{"formula": "gas-phase reaction ZrCp2Me2 + HF → ZrCpMe2F + CpH", "xc": "ωB97M-V//PBE0-D3(BJ)", "remark": "not checked against measurements", "enthalpy change of the reaction at 298 K [kJ mol⁻¹]": -9.4, "ΔGr at 298 K and 1 bar [kJ mol⁻¹]": -28, "ΔGr at 500 K and 1 bar [kJ mol⁻¹]": -39, "ΔGr at 700 K and 1 bar [kJ mol⁻¹]": -50}
{"formula": "SiGe (F-43m) with Bi on 3.7% of the Ge sites (8.7×10²⁰ cm⁻³)", "case": "ordered alloy, periodic array of neutral dopants, at the undoped r2SCAN lattice", "xc": "DFT (r2SCAN)", "remark": "the same calculation in HSE06 missed its lab check", "relative SOC correction to m_opt for the undoped host with rigid bands at the same electron concentration n [%]": 0.0}
{"formula": "tetragonal W5Si3", "sg": "I4/mcm", "case": "Si_W center, 16-fold site with m.. symmetry", "xc": "PBEsol + dilute-defect thermodynamics", "remark": "not checked against measurements", "effective formation energy at 300 °C in the stoichiometric crystal [eV]": 2.11, "Arrhenius formation energy at 300 °C in Si-rich material (0.2 at.% excess Si) [eV]": 0.60, "Arrhenius formation energy at 300 °C in W-rich material (0.2 at.% excess W) [eV]": 2.69}
{"formula": "a-In–Ga–Zn–O with cation ratio In:Ga:Zn = 3:1:1", "case": "O atom (bonded to 3 In and 1 Zn; 3.36 Å from the defect) at interstitial H (charge -1; as H on metal; nearest metals In at 1.9 Å, In at 2.1 Å, In at 2.9 Å, In at 3.2 Å and In at 3.7 Å)", "xc": "DFT (r2SCAN)", "remark": "not checked against measurements; a learned potential made the glass; usually not the lowest form at this charge; includes a lasting rearrangement of the glass; without the cell's charged background, about 0.2 eV higher per unit of positive charge; with the core hole its sign may differ", "O 1s binding energy shift in the initial-state approximation, relative to the O mean in the pristine film [eV]": 0.23, "defect-induced initial-state shift in the O 1s binding energy of the same atom [eV]": 0.02}
{"formula": "InGaZnO4 in a low-density amorphous state at 5.53 g/cm³", "case": "In atom (with a share of the trapped electrons; neighbours O at 2.15, 2.22, 2.32 and 2.33 Å; nearest metal In at 2.92 Å; 2.92 Å from the defect) at interstitial H (charge -1; as a hydroxyl; nearest metals In at 2.5 Å, In at 2.7 Å, Zn at 2.7 Å, In at 2.7 Å and In at 2.9 Å)", "xc": "DFT (r2SCAN)", "remark": "a learned potential made the glass; metals trap two of the electrons, and in HSE06 such forms are almost never as stable as charge +1; includes a lasting rearrangement of the glass", "increase in s-electron count within the atomic sphere relative to the same atom without the defect": 0.12}
{"formula": "an O vacancy in amorphous Ga-Zn oxide (Ga:Zn = 1:5)", "case": "mean over 6 sites with 1 Ga + 3 Zn around the O site, Fermi level at the conduction band minimum, against ½O2", "xc": "hybrid DFT (HSE06)", "remark": "a learned potential made the glass; not checked against measurements", "charged-state formation energy (q = +2) [eV]": 4.17}
{"formula": "SF6/Si(100)-(2×1)-F (one F bonded to each dimer atom)", "case": "associative (non-dissociative) adsorption at 0.85 nm⁻²", "xc": "RPBE-D3//r²SCAN+rVV10", "remark": "not checked against measurements; at best metastable, as a reacted form is lower in r2SCAN+rVV10", "Ead (negative values indicate attraction to the surface) [eV]": -0.13}
{"formula": "Ge-O bond breaking by acid hydrolysis (H3O⁺, aqueous) in the GeCl3-OGeH3 cluster model of GeO2", "case": "3 additional explicit water molecules, 1 M etchant, associative mechanism", "xc": "PBE0-D3(BJ)/SMD//B3LYP-D4", "remark": "this method missed its lab check", "ΔGPC relative to isolated reactants (T = 25 °C) [kJ mol⁻¹]": 37.5}
{"formula": "reaction Ru(CH2CHCHCH2)(CO)3(g) + H2(g) → Ru(s) + 2 C2H4(g) + 3 CO(g)", "xc": "optB88-vdW//rev-vdW-DF2", "remark": "this method missed its lab check, putting depositions too far uphill", "reaction energy (electronic) [eV]": 2.61, "reaction free energy ΔG(T = 200 °C, pi = 1 bar for each gas) [eV]": 0.27, "reaction free energy ΔG(T = 300 °C, pi = 1 bar for each gas) [eV]": -0.20, "reaction free energy ΔG(T = 400 °C, pi = 1 bar for each gas) [eV]": -0.65}
{"formula": "dissociative attachment process e + HfH2Cl2 → Cl + HfH2Cl⁻ in the gas phase", "xc": "PBE0-D3(BJ)//ωB97X-D3(BJ)", "remark": "not checked against measurements", "0 K thermochemical limit for the reaction [eV]": 4.72}
{"formula": "P4mm PbTiO3(001) ferroelectric capacitor with RuO2-terminated SrRuO3(001) top and bottom electrodes in short circuit", "case": "17-cation-layer film, PbO termination, biaxial epitaxial strain of -3%, SrRuO3 (cubic perovskite) strained to the film lattice, abrupt monodomain model", "xc": "r²SCAN+rVV10", "remark": "not checked against measurements; sensitive to spin; carriers spilled into the film in r2SCAN+rVV10, so barriers and fields reflect a pinned band edge, not the interface", "electric flux density at the center of the film [μC/cm²]": 102.5}
{"formula": "gas-phase reaction TaH4 → TaH3 + H", "xc": "r²SCAN-D4//PBE0-D3(BJ)", "remark": "not checked against measurements; spin-orbit coupling is treated only roughly", "bond dissociation enthalpy, ΔH_298 [kJ mol⁻¹]": 296.0}
{"formula": "α-cristobalite SiO2(101) terminated by 4.9 non-geminal single silanol groups per nm²", "case": "reaction O-Hf(NEtMe)3* + HCOOH → O-Hf(NEtMe)2(O2CH)* + HNEtMe (co-reactant's ligand exchange; following O-H* + Hf(NEtMe)4 → O-Hf(NEtMe)3* + HNEtMe; the grafted Hf is bonded to one O and one OH of the surface), periodic surface cell, 1.63 nm²", "xc": "ωB97M-V//r²SCAN+rVV10", "remark": "r2SCAN+rVV10 missed its lab check on barriers; a higher saddle may lie on the way; a lower path may exist; includes a rearrangement after desorption; the saddle may be that of another motion", "overall kinetic barrier for reaction and desorption (largest cumulative climb between any state and a later one) [eV]": 0.57}
{"formula": "reaction HI* + F* → HF* + I* on Rh(111)", "xc": "RPBE//rev-vdW-DF2", "remark": "no saddle, as the path falls straight to the products; the top lies below the separated reactants or products", "top of the proposed energy profile, referenced to the individually adsorbed reactants [eV]": -0.06}
{"formula": "gas-phase ion-pair formation e⁻ + Ta(NtBu)(OH)2 → Ta(NtBu)(OH)⁺ + OH⁻ + e⁻", "xc": "r²SCAN-D4//ωB97X-D3(BJ)", "remark": "not checked against measurements", "0 K thermochemical limit for the reaction [eV]": 10.39}
{"formula": "the reaction Mo(NH)Cl* → MoNCl* + H* on Mo/N-terminated β-Mo2N(001)", "xc": "r²SCAN+rVV10//rev-vdW-DF2", "remark": "this method puts whole depositions too far uphill", "energy of reaction with all species adsorbed separately [eV]": 0.04}
{"formula": "gas-phase dissociative ionization e⁻ + Ge(allyl)2 → Ge(allyl) + allyl⁺ + 2 e⁻", "xc": "PBE0-D3(BJ)//ωB97X-D3(BJ)", "remark": "not checked against measurements", "0 K thermochemical limit for the reaction [eV]": 10.12}
{"formula": "EI fragmentation Ta(GeH3)Cl4 + e⁻ → [GeH3]⁺ + TaCl4 + 2e⁻ (gas phase)", "xc": "r²SCAN-D4//ωB97X-D3(BJ)", "remark": "not checked against measurements", "0 K thermochemical limit for the reaction [eV]": 9.95}
{"formula": "unsupported (001) slab of rutile GeO2 (space group P42/mnm) containing 9 cation layers", "case": "without adsorbed species", "xc": "PBEsol on r²SCAN+rVV10 geometries", "remark": "not checked against measurements", "E_surf (mean of both faces) [J/m²]": 2.17, "relative energy E_rel (bulk P42/mnm rutile = 0) [meV per cation]": 585.0, "absolute value of the vacuum-level discontinuity across the film [eV]": 0.00}
{"formula": "gas-phase dissociation In(OEt) → In + OEt", "xc": "PBE0-D3(BJ)//ωB97X-D3(BJ)", "remark": "not checked against measurements; a structure keeps a stray imaginary mode", "bond dissociation energy at 0 K [eV]": 3.21}
{"formula": "thermal ALD of molybdenum films on Mo(110) from Mo(CH2CHCHCH2)3, with H2 as the second reactant", "case": "doses: 10 Pa for 2 s then 100 Pa for 10 s, with 5 s purges", "xc": "a mean-field microkinetic model on RPBE//rev-vdW-DF2 (worse than guessing on published processes)", "remark": "this model missed its lab check; the precursor already loosens a ligand as it lands; the model has no sink for the precursor's carbon, so any that stays limits growth; no growth of Mo, with solid Mo2C favoured; that may be false, as this functional puts deposition too far uphill", "net Mo gain per ALD cycle at a substrate temperature of 100 °C [atoms/nm²]": 0.00}
{"formula": "2H-WSe2", "case": "V_Se-H_i, 2H phase, experimental lattice constants, charge state +1, C_3v symmetry", "xc": "DFT (PBEsol)", "average H–W bond length over 3 bonds to the defect H [Å]": 2.042}
{"formula": "4H-SiC", "case": "As_Si-F_C, most favourable atomic arrangement for each defect charge", "xc": "DD-r²SCAN", "remark": "not checked against measurements", "(2+/+) level relative to the valence band maximum [eV]": 2.06, "rate of change with pressure of ET − EV for the (+2/+1) level [meV/GPa]": 10, "shift per unit pressure of the (+2/+1) trap depth measured from the conduction band edge, EC − ET [meV/GPa]": -7}
{"formula": "Hf-substituted perovskite SrTiO3 (2 Hf on Ti sites per 8 formula units)", "case": "disorder modeled by one SQS, zero external stress, Cc space group, a ≤ b ≤ c in pseudocubic notation", "xc": "r²SCAN+rVV10", "remark": "not checked against measurements; functionals give different space groups", "lattice constant a [Å]": 3.943, "unit cell parameter b [Å]": 3.943, "lattice parameter c [Å]": 3.959, "volume per formula unit [Å³]": 61.54, "⟨B–X–B⟩ angle (B = octahedral cation, X = bridging anion) [degrees]": 166.9, "maximum angular distortion of the unit cell from 90° [degrees]": 0.2}
{"formula": "clean m-HfO2(001)", "case": "O atom (bonded to C, and to Hf of the surface; accepting an H bond from O) of intact adsorbed acetylacetone (enol), at a coverage of 0.95/nm²", "xc": "r²SCAN on r²SCAN+rVV10 geometries", "remark": "the surface is metastable, as it has a lower form; at best metastable, as a reacted form is lower; a bond of the surface opens", "net Bader charge of the oxygen atom in the ground state [e]": -1.27, "Bader charge of O with the core hole (hole charge included) [e]": -0.74, "ΔN_Bader of the adsorbate (core-hole state minus ground state, overestimates charge transfer)": 0.25}
{"formula": "fluorine–gallium neutral-atom pair in isolation", "case": "lowest state found, classical two-body scattering using the repulsive portion of V(R), COM collision energy", "xc": "scalar-relativistic r²SCAN", "remark": "not checked against measurements", "diffusion cross-section Q⁽¹⁾ at E = 100 eV [Å²]": 2.49, "diffusion cross-section Q⁽¹⁾ at E = 300 eV [Å²]": 1.46, "diffusion cross-section Q⁽¹⁾ at E = 1000 eV [Å²]": 0.687, "diffusion cross-section Q⁽¹⁾ at E = 3000 eV [Å²]": 0.314}
{"formula": "the gas-phase reaction AsH2 → AsH + H", "xc": "PBE0-D3(BJ)", "bond dissociation enthalpy, ΔH_298 [kJ mol⁻¹]": 284.8, "ΔS of reaction at T = 298 K and p = 1 bar [J/(mol K)]": 97}
{"formula": "wurtzite GaN", "sg": "P63mc", "case": "Mn on Ga's site next to a vacancy of Ga, net spin 5 μB at charge 0 and 4 μB at charge -1", "xc": "DD-r²SCAN", "remark": "the spin is unsure; the carrier changes its orbital on the way; such barriers missed their lab check, and real ones can be far lower", "activation barrier for capture of an electron at charge 0, Marcus model [eV]": 0.78, "Marcus hole-capture barrier, q = -1 [eV]": 0.51}
{"formula": "the gas-phase reaction La(EtCp)3 → La(EtCp)2 + EtCp", "xc": "ωB97M(2)//PBE0-D3(BJ)", "remark": "not checked against measurements", "bond dissociation enthalpy, ΔH_298 [kJ mol⁻¹]": 430.8}
{"formula": "a-Ga2O3", "case": "O atom (neighbours Ga at 1.92 Å (which has 5 O), Ga at 1.94 Å (6 O), Ga at 1.96 Å (5 O); 3.09 Å from the defect) at an O vacancy holding one H (charge +1; as H on metal; the missing O was bonded to 3 Ga; nearest metals Ga at 1.7 Å, Ga at 1.8 Å, Ga at 2.4 Å, Ga at 3.0 Å and Ga at 3.1 Å)", "xc": "LAK on r²SCAN geometries", "remark": "such values missed their lab check; a learned potential made the glass; includes a lasting rearrangement of the glass", "C_Q (e²qQ/h) of ¹⁷O [MHz]": -4.20, "asymmetry parameter η of the electric field gradient tensor": 0.77}
{"formula": "Al in place of one W atom 1.2 Å below the Si-terminated tetragonal WSi2(112) surface", "xc": "rev-vdW-DF2", "remark": "this method missed its lab check on pure metals", "E_sub (Al replacing W, solid Al and W as references) [eV]": 1.99, "E_seg (vs. equivalent site 5.1 Å deep, negative when this site is preferred) [eV]": -0.21}
{"formula": "cleavage of the Ge–Te bond by H3PO4 in water for the GeH2(OH)-TeGeH3 cluster model of GeTe", "case": "direct reaction in 1 M etchant without forming an adduct, 3 extra explicit solvent waters", "xc": "ωB97M-V/SMD//B3LYP-D4", "remark": "this method missed its lab check; the vibrations don't confirm a saddle", "electronic energy of the transition state relative to the separated reactants (Ge-O forms and Ge-Te breaks) [kJ/mol]": -0.3}